{"compound": "Ge", "space_group": "Fd-3m", "system": "in biaxial tension in (100), equal strains in the plane, free along its normal", "method": "r2SCAN", "length of the most stretched Ge–Ge bond at 0% biaxial strain [Å]": 2.460, "length of the most stretched Ge–Ge bond at 0.8% biaxial strain [Å]": 2.469, "length of the most stretched Ge–Ge bond at 2% biaxial strain [Å]": 2.482, "length of the most stretched Ge–Ge bond at 4% biaxial strain [Å]": 2.504, "length of the most stretched Ge–Ge bond at 6% biaxial strain [Å]": 2.526, "length of the most stretched Ge–Ge bond at 8% biaxial strain [Å]": 2.548}